Simulation summary

B3LYP-D4/C-PCM run on second transition state in the aqueous cleavage of the Si-H bond of SiH(SiH3)F-H (a cluster model of silicon) by HF2⁻, 3 further explicit waters, etchant at 1 mol/L, associative path; at this point: Si-O forms, Si-H breaks and H transfer finished: Si-H distance (bond to the leaving group) = 1.834 Å, magnitude of the imaginary frequency = 418 cm-1